Computed values

We ran r2SCAN on tetragonal CaFeCoSi2 (calcium iron cobalt silicide) (I-4m2) and found that its volume is 15.2 Å³/atom.

When Sr2CdPuO6 (P21/c) is calculated with r2SCAN, the magnetic moment is 0.00 μB/atom.